Simulation summary

UPu6O12 in R-3, rhombohedral was studied in r2SCAN meta-GGA, where its net moment equals 1.58 μB/atom.

Within r2SCAN+U, CuMgGe2O6 in C2/c, monoclinic is found to have a volume of 11.0 Å³/atom.

NaCl·H2O in Pmma was studied in r2SCAN+rVV10, where its hole density of states mass equals 9.3 m_e, its effective density of valence states at 300 K equals 7.2e+20 per cm³ and its distance to the next valence band equals 0.00 eV.

Within HSE06 hybrid DFT, Sr2SnVO6 in P21/c is found to have a sizes of the largest moments within atomic spheres (V) of 0.79 μB.